Calculated properties

compound	symmetry	theory	incompressibility [GPa]
V₄AlSn	P4/mmm, tetragonal	r²SCAN	109
YPt₂In	P6₃/mmc, hexagonal	r2SCAN+rVV10	141
BaSe₃	P4̄2₁m, tetragonal	r²SCAN	33
Ta₃GaC	Cmcm, orthorhombic	r²SCAN	234
Sb₂SiTe₄	R3̄m, rhombohedral	r2SCAN+rVV10	34
FeGaSi	Fddd, orthorhombic	r²SCAN	133
TiPdAu₂	Pmmn, orthorhombic	r²SCAN	173
Pd5TlAs	P4/mmm	r²SCAN	152